TiMoRu6 (P4/mmm) was studied in r2SCAN (remark: doubtful: it includes the strain energy of another functional's geometry), where its formation enthalpy equals -0.1 eV per atom.
Within r2SCAN, TaNb5C3 (Cm) is found to have an average bond length from Nb to its 3 closest atoms of 2.194 angstrom and an average bond length from Ta to its 3 closest atoms of 2.180 angstrom.